Calculated properties

* gaseous ZnC14H28N2S4, the monomer of Zn2(C7H14NS2)4 (C7H14NS2 has SMILES CCCCCCNC(=S)[S-]), from the crystal with space group P-1, 1 formula unit per primitive cell: rev-vdW-DF2 dipole moment 0.30 D
* gaseous RuH(CH2CHCHCH2)(SiHCl2)(CO)2: ωB97X-D3(BJ) (remark: a species has a lower, rearranged form) dipole moment 5.46 D
* gaseous Ga(C2H5)2(SiH3): ωB97X-D3(BJ) dipole moment 1.28 D
* gaseous MoH(cyclo[CH2CHCHCHCHCHCH])(OSi(OH)(OSiH3)2)(CO)2: ωB97X-D3(BJ) dipole moment 4.90 D
* gaseous SnH2Cl2: PBE0-D3(BJ) dipole moment 2.59 D, ε_HOMO -8.96 eV, calculated frontier orbital energy gap 7.49 eV, ZPE 42.3 kJ mol⁻¹, molar entropy under standard conditions of pressure, 298 K 314 J/(mol K), harmonic vibrational frequency of the most intense IR band 379 cm^-1
* gaseous Ag(NEt2): PBE0-D3(BJ) dipole moment 2.42 D, ε_HOMO -5.10 eV, calculated frontier orbital energy gap 2.85 eV, ZPE 358.7 kJ mol⁻¹, molar entropy under standard conditions of pressure, 298 K 380 J/(mol K), harmonic vibrational frequency of the most intense IR band 2907 cm^-1
* gaseous SbF5, name: antimony pentafluoride: ωB97M-V without VV10//ωB97X-D3(BJ) dipole moment 0.01 D
* isolated neutral Co–Xe diatomic system, lowest electronic state located, positive if the negative end points away from Xe: scalar-relativistic r2SCAN dipole moment function μ(R) at R = 0.7 Å -0.84 D, dipole moment function μ(R) at R = 0.8 Å 0.33 D, dipole moment function μ(R) at R = 0.9 Å 1.15 D, dipole moment function μ(R) at R = 1 Å 1.26 D, dipole moment function μ(R) at R = 1.1 Å 0.42 D, dipole moment function μ(R) at R = 1.2 Å -0.18 D